First-principles data

Within DFT-r2SCAN, neutral interstitial O (O<sub>i</sub>) in FeIr<sub>2</sub> (P2<sub>1</sub>/m, no. 11) (Ir-rich limit, 24-atom supercell) (remark: doubtful: it includes the strain energy of another functional's geometry) is found to have a defect formation energy of 1.94 eV.
Within r2SCAN+SOC, a neutral Hf vacancy (V<sub>Hf</sub>) (site 2 of 2) in Hf<sub>3</sub>Rh<sub>2</sub>CuGaAl<sub>2</sub> (Cm, no. 8) (27-atom supercell, referenced to the pure elements) (remark: doubtful: it includes the strain energy of another functional's geometry) is found to have a defect formation energy of 3.53 eV.
Neutral W on the Mo site (W<sub>Mo</sub>) (site 1 of 4) in ordered W<sub>0.375</sub>Mo<sub>0.625</sub> (P4mm, no. 99) (W-rich limit, 32-atom supercell) was studied in SevenNet-l3i5 (machine-learned potential), where its defect formation energy equals -0.13 eV.
A neutral Se vacancy (V<sub>Se</sub>) (site 4 of 4) in ordered Hf<sub>0.8</sub>Zr<sub>0.2</sub>S<sub>1.2</sub>Se<sub>0.8</sub> (P3m1, no. 156) (45-atom supercell, referenced to the pure elements) was studied in rVV10, where its defect formation energy equals 3.39 eV.
Within DFT-PBEsol, a neutral Rh vacancy in Ti2IrRhCo2Al2 (P-4m2) (32-atom cell, from the pure elements) is found to have a defect formation energy of 1.91 eV.
Within DFT (LDA), a neutral Sn vacancy (V<sub>Sn</sub>) (site 3 of 4) in ordered Sn<sub>0.5</sub>Ge<sub>0.5</sub>S<sub>0.5</sub>Se<sub>0.5</sub> (Pm, no. 6) (32-atom supercell, referenced to the pure elements) (remark: doubtful) is found to have a defect formation energy of 1.80 eV.
A neutral P vacancy (V<sub>P</sub>) (site 3 of 3) in Al<sub>2</sub>B<sub>2</sub>P<sub>3</sub>Sb (R3m, no. 160) (32-atom supercell, referenced to the pure elements) was studied in DFT-r2SCAN, where its defect formation energy equals 2.67 eV.
A neutral S vacancy (V<sub>S</sub>) (next to 4 In) in MnSnIn<sub>4</sub>S<sub>8</sub> (R3m, no. 160) (28-atom supercell, referenced to the pure elements) was studied in DFT-HSE06 (remark: not the ground state; doubtful: it includes the strain energy of another functional's geometry), where its defect formation energy equals 3.08 eV.
A neutral Pt-on-Ag antisite in HfPt6Ag (P4/mmm) (32-atom cell, from the pure elements) was studied in DFT-PBEsol, where its defect formation energy equals 0.03 eV.
A neutral Ti vacancy (15-fold site) in Ti4Al3 (Cmmm) (28-atom cell, Al-rich) was studied in DFT-r2SCAN, where its defect formation energy equals 3.06 eV.
A neutral Ga-on-Y antisite in Mg3Y3Cu2Ga (P31m) (27-atom cell, from the pure elements) was studied in SOGGA (remark: doubtful: it includes the strain energy of another functional's geometry), where its defect formation energy equals 1.11 eV.
Within DFT-r2SCAN, a neutral Y vacancy (V<sub>Y</sub>) in ordered YGa<sub>1.5</sub>Al<sub>1.5</sub> (Pmmm, no. 47) (32-atom supercell, referenced to the pure elements) is found to have a defect formation energy of 2.77 eV.
A neutral native Ni interstitial (Ni<sub>i</sub>) in RhNi<sub>3</sub>Se<sub>8</sub> (P-3m1, no. 164) (36-atom supercell, referenced to the pure elements) was studied in r2SCAN+rVV10 (remark: doubtful: it includes the strain energy of another functional's geometry), where its defect formation energy equals -0.13 eV.
Within BEEF-vdW, a neutral Te vacancy (V<sub>Te</sub>) (site 1 of 4) in Ge<sub>3</sub>STe<sub>2</sub> (P1, no. 1) (48-atom supercell, referenced to the pure elements) (remark: doubtful: it includes the strain energy of another functional's geometry) is found to have a defect formation energy of 0.67 eV.
Within mBEEF, neutral Hf on the Ti site (Hf<sub>Ti</sub>) in Hf<sub>2</sub>Ti<sub>2</sub>Al<sub>3</sub> (Cmmm, no. 65) (28-atom supercell, referenced to the pure elements) (remark: doubtful: it includes the strain energy of another functional's geometry) is found to have a defect formation energy of -0.03 eV.
Within PET-MAD-S 1.6 (machine-learned potential), neutral interstitial H (H<sub>i</sub>) in TiTaAl<sub>4</sub> (Cmcm, no. 63) (36-atom supercell, referenced to the pure elements) is found to have a defect formation energy of 0.49 eV.
A neutral native Al interstitial (Al<sub>i</sub>) in Ag<sub>2</sub>Al (P-62m, no. 189) (Al-rich limit, 27-atom supercell) was studied in DFT-r2SCAN, where its defect formation energy equals 3.28 eV.
Within HSE06+D3(BJ), a neutral Sb vacancy (V<sub>Sb</sub>) (site 2 of 3) in Sb<sub>3</sub>AsTe<sub>3</sub> (C2/m, no. 12) (42-atom supercell, referenced to the pure elements) (remark: doubtful: it includes the strain energy of another functional's geometry) is found to have a defect formation energy of 1.46 eV.
Within r2SCAN+rVV10+SOC, a neutral Al vacancy (V<sub>Al</sub>) in IrCuAl<sub>2</sub> (Fm-3m, no. 225) (32-atom supercell, referenced to the pure elements) (remark: doubtful) is found to have a defect formation energy of 1.99 eV.
A neutral Sn vacancy in MgAgSn (I4/mmm) (30-atom cell, from the pure elements) was studied in DFT-PBEsol, where its defect formation energy equals 0.86 eV.
A neutral Ga vacancy (V<sub>Ga</sub>) (next to 1 N) in InGa<sub>2</sub>N<sub>2</sub>As (P3m1, no. 156) (24-atom supercell, referenced to the pure elements) was studied in DFT-r2SCAN, where its defect formation energy equals 1.83 eV.
A neutral O vacancy (site 3 of 3) in BaGeAs2O8 (C2/m) (36-atom cell, from the pure elements) was studied in MACE-MPA-0 (machine-learned potential), where its defect formation energy equals 2.53 eV.
Within optB88-vdW, a neutral Se vacancy (V<sub>Se</sub>) (site 3 of 7) in TiPt<sub>3</sub>SSe<sub>7</sub> (Cm, no. 8) (24-atom supercell, referenced to the pure elements) (remark: doubtful: it includes the strain energy of another functional's geometry) is found to have a defect formation energy of 1.64 eV.
Within PET-OMat-S (machine-learned potential), a neutral Cu vacancy (V<sub>Cu</sub>) (next to 3 Al, 6 Cu and 3 Pt) in PtCu<sub>3</sub>Al (R3m, no. 160) (35-atom supercell, referenced to the pure elements) is found to have a defect formation energy of 1.00 eV.
A neutral Te vacancy (V<sub>Te</sub>) in InTe (Fm-3m, no. 225) (In-rich limit, 32-atom supercell) was studied in DFT (LDA) (remark: doubtful: it includes the strain energy of another functional's geometry), where its defect formation energy equals 1.24 eV.
Within DFT-HSE06, a neutral Cl vacancy (V<sub>Cl</sub>) (site 2 of 2) in KYIn<sub>2</sub>Cl<sub>6</sub> (R3, no. 146) (30-atom supercell, referenced to the pure elements) (remark: doubtful: it includes the strain energy of another functional's geometry) is found to have a defect formation energy of 3.67 eV.
Within MS1, a neutral native Cr interstitial (Cr<sub>i</sub>) in TiCrC (R3m, no. 160) (36-atom supercell, referenced to the pure elements) (remark: doubtful: it includes the strain energy of another functional's geometry) is found to have a defect formation energy of 2.62 eV.
Within r2SCAN+rVV10, neutral Cd on the Sn site (Cd<sub>Sn</sub>) (site 3 of 3) in Cd<sub>2</sub>Sn<sub>3</sub>ZnO<sub>6</sub> (Cm, no. 8) (24-atom supercell, referenced to the pure elements) is found to have a defect formation energy of 2.09 eV.
A neutral native Lu interstitial (Lu<sub>i</sub>) in Ca<sub>3</sub>Lu<sub>4</sub>O<sub>9</sub> (R3, no. 146) (32-atom supercell, referenced to the pure elements) was studied in SevenNet-l3i5 (machine-learned potential), where its defect formation energy equals 2.48 eV.
A neutral Ge vacancy (V<sub>Ge</sub>) (site 6 of 8) in ordered Sn<sub>0.2</sub>Ge<sub>0.8</sub> (Cm, no. 8) (Ge-rich limit, 30-atom supercell) was studied in r2SCAN+rVV10 (remark: doubtful: it includes the strain energy of another functional's geometry), where its defect formation energy equals 2.13 eV.
Within DFT-PBEsol, neutral Sb on the Ni site (Sb<sub>Ni</sub>) (5-fold site) in Sr<sub>2</sub>PtNi<sub>3</sub>Sb<sub>4</sub> (P-4m2, no. 115) (30-atom supercell, referenced to the pure elements) is found to have a defect formation energy of 1.67 eV.
Within r2SCAN+SOC, a neutral La vacancy in CaLa6Te8 (I4/mmm) (30-atom cell, from the pure elements) (remark: doubtful: it includes the strain energy of another functional's geometry) is found to have a defect formation energy of 2.37 eV.